| Compound | Case | Functional | Nearest-neighbor Cr-As distance (charge state +1) [Å] | Δr(Cr) from the lattice site, q = +1 [Å] | Nearest-neighbor Cr-As distance (charge state 0) [Å] | Δr(Cr) from the lattice site, q = 0 [Å] | Nearest-neighbor Cr-As distance (charge state -1) [Å] | Δr(Cr) from the lattice site, q = -1 [Å] |
|---|---|---|---|---|---|---|---|---|
| luzonite-type AlGa3As4 | Cr substitutional on Al (CrAl), ordered alloy | HSE06 | 2.44 | 0.02 | 2.46 | 0.12 | 2.49 | 0.00 |